Calculated properties

compound  system  functional  remark  core-level C 1s binding-energy shift (relative to C bonded to 3 H and C in gaseous SiMe3(NEt2)) [eV]  initial-state part of the C 1s shift (relative to C bonded to 3 H and C in gaseous SiMe3(NEt2)) [eV]  final-state (screening) part of the C 1s shift (relative to C bonded to 3 H and C in gaseous SiMe3(NEt2)) [eV]
a-SiO$_{2}$ functionalized with OH at 4.1 groups/nm²  C atom (in a molecule with no bond to the surface; bonded to 3 H and C; one of 2 alike) of intact adsorbed SiMe3(NEt2), at a coverage of 0.69/nm²  r²SCAN ΔSCF on r²SCAN+rVV10 geometries  not checked against measurements; one small patch, and a learned potential made the glass; the surface is metastable, as it has a lower form; at best metastable, as a reacted form is lower  0.48  0.97  -0.49